At the r2SCAN level, the hydrogen interstitial in molybdenite (MoS<sub>2</sub>) (space group P6<sub>3</sub>/mmc) (2H polytype, at the measured lattice, charge -1, Cs symmetry, local vibrational mode: the 3rd highest of 3, a bend or wag of H across its bond to S) shows a harmonic wavenumber of 655 cm-1 and a harmonic wavenumber (³⁴S in place of ³²S at an S 1.43 Å from the defect's H) of 655 cm-1.

At the r2SCAN+rVV10 level, the band of the bend of OH bonded to Si (mixed with the rock of CH3 bonded to N; the higher in wavenumber of 2 such; one mode per cell) at the reacting site after the step O-H* + SiMe3(NMe2) → O-SiMe2(NMe2)* + CH4 on a-SiO<sub>2</sub> (4.1 OH/nm²) (supercell cross-section 1.5 nm²) (remark: such values missed their lab check in r2SCAN+rVV10; one small patch, and a learned potential made the glass; noisy force constants; the product may have lower forms) shows a harmonic wavenumber of 1195 cm-1.

According to RPBE at r2SCAN's lattice, an aluminum–silicon defect pair (Al<sub>Ga</sub>–Si<sub>Ga</sub>) in ZnGaInO<sub>4</sub> (space group P2/m) (Ga and Zn ordered in rows, charge +1, C1 but nearly Cs symmetry, local vibrational mode: the highest of 6, mainly a stretch of O-Si) (remark: its lab check passed, but had no case like this) has a harmonic wavenumber of 895 cm-1.

At the RPBE at r2SCAN's lattice level, the hydrogen interstitial in rutile GeO<sub>2</sub> (charge +1, Cs symmetry, local vibrational mode: the highest of 4, mainly a stretch of O-H) (remark: rough, as the stretch pulls hard on its neighbours) shows a harmonic wavenumber of 3129 cm-1.